First-principles data

With r²SCAN, we obtain for NaOs2F11 (I4/mcm) a sizes of spin moments (with spin-orbit coupling, Os) of 1.25 μB. With r²SCAN, we obtain for Cu1 La6 Ni3 (P2$_1$/m, No. 11) a mean Bader basin volume (La) of 29.7 Å³, a mean Bader basin volume (Ni) of 24.5 Å³ and a mean Bader basin volume (Cu) of 27.0 Å³. With r²SCAN, we obtain for B2 Hf2 Mo1 (P4/mbm, No. 127) an absorption of a small sphere in water (400 to 700 nm) of 14 μm²/μm³ and an absorption of a small sphere in water (700 to 1350 nm) of 5.8 μm²/μm³. With r²SCAN+rVV10, we obtain for Ge1 S1 (R3m, No. 160) a nearest neighbours (Ge–S) of 2.51 Å. With r²SCAN+rVV10, we obtain for Cl2 Hg1 Tl2 (Cmcm, No. 63) a distance to the next valence band of 1.80 eV. Calculations on Ca4 N2 Sn3 Sr3 (Cmmm, No. 65) with r²SCAN yield an electrons per atom (filled shells, Sn 5s) of 1.7, a band centre from the Fermi level (filled shells, Sn 5s) of -7.15 eV, an electrons per atom (filled shells, Sn 5p) of 3.8, a band centre from the Fermi level (filled shells, Sn 5p) of -1.84 eV, an electrons per atom (filled shells, N 2p) of 4.9 and a band centre from the Fermi level (filled shells, N 2p) of -2.02 eV. With HSE06, we obtain for Cs3 O8 P2 Pr1 (P$\bar{3}$m1, No. 164) (remark: 4f levels left out) a calculated least direct gap of 6.38 eV. Calculations on Ba1 Co4 Lu1 O7 (Cc, No. 9) with r²SCAN+U yield a field gradient Vzz (Ba) of -4.50 ×10²¹ V/m², a field gradient's asymmetry (Ba) of 0.58, a quadrupole coupling size (Ba) of 25.7 MHz, a highest NQR line (Ba) of 13.5 MHz, a field gradient Vzz (Lu) of -5.15 ×10²¹ V/m² and a field gradient's asymmetry (Lu) of 0.68. Calculations on Ca2 Cl3 Ge1 La1 S4 (Cmc2$_1$, No. 36) with HSE06 yield a calculated least direct gap of 3.78 eV and a calculated band gap with spin-orbit coupling of 3.58 eV. Calculations on O4 Sm1 Ta1 (P2/c, No. 13) with r²SCAN yield a hole mass (at 41° from c) of 1.2 m_e, a hole mass (along b) of 3.0 m_e and a hole mass (at 41° from the normal to the bc plane) of 3.8 m_e. With r²SCAN, we obtain for Ag3 F1 O1 (P2$_1$/c, No. 14) an electron mass (along b) of 0.77 m_e, an electron mass (at 18° from c) of 1.1 m_e and an electron mass (at 18° from the normal to the bc plane) of 2.0 m_e. Calculations on K2BiWO4(PO4) (Ibca) with r²SCAN yield an elastic constant (C44) of 15.8 GPa, an elastic constant (C55) of 6.3 GPa and an elastic constant (C66) of 20.1 GPa. Calculations on Cu1 F6 Ga1 Ni1 (P$\bar{3}$1c, No. 163) with r²SCAN+U yield a field gradient Vzz (Cu) of -0.02 ×10²¹ V/m², a field gradient's asymmetry (Cu) of 0.00, a quadrupole coupling size (Cu) of 0.105 MHz, a highest NQR line (Cu) of 0.053 MHz, a field gradient Vzz (Ni) of 0.38 ×10²¹ V/m² and a field gradient's asymmetry (Ni) of 0.00. Calculations on O9 P3 Ru1 (P2$_1$/c, No. 14) with r²SCAN yield an electrons per atom (filled shells, Ru 4d) of 6.2, a band centre from the valence band top (filled shells, Ru 4d) of -2.35 eV, an electrons per atom (filled shells, P 3p) of 1.0, a band centre from the valence band top (filled shells, P 3p) of -7.89 eV, an electrons per atom (filled shells, O 2p) of 4.8 and a band centre from the valence band top (filled shells, O 2p) of -5.57 eV. With r²SCAN+rVV10 shifted to the HSE06 gap, we obtain for Ag1 Hg1 I1 (Pm, No. 6) a refractive index at 589 nm (along b) of 3.19, a refractive index at 589 nm (at 13° from a) of 3.45 and a refractive index at 589 nm (at 32° from c) of 3.92. Calculations on HfRh3Zn2 (P-3m1) with r²SCAN yield an interband ε2 (3 eV) of 14 and an interband ε2 (5 eV) of 9.7.